First-principles data

* Hg₇Se₃Te₄ (space group Cm): WC calculated gap between filled and empty levels 0.000 eV